At the SevenNet-0 (machine-learned potential) level, Mn3NiSi4 (R3) shows a shear modulus (VRH average) of 68.81 GPa, a Young's modulus (Voigt–Reuss–Hill average) of 182.3 GPa, a single-crystal elastic constant C11 of 266.7 GPa, a single-crystal elastic constant C12 of 118.4 GPa, a single-crystal elastic constant C13 of 129.8 GPa and a single-crystal elastic constant C33 of 268.9 GPa.
According to PET-OMAD-S (machine-learned potential), MgHg3TeSe3 (Cm) has a shear modulus (VRH average) of 12.05 GPa, a Young's modulus (Voigt–Reuss–Hill average) of 33.12 GPa, a Poisson's ratio (Hill) of 0.375, a polycrystalline longitudinal elastic wave velocity v_l of 2.941 km/s, a S-wave velocity of the polycrystalline material of 1.316 km/s and a Debye temperature derived from elastic moduli of 142.9 K.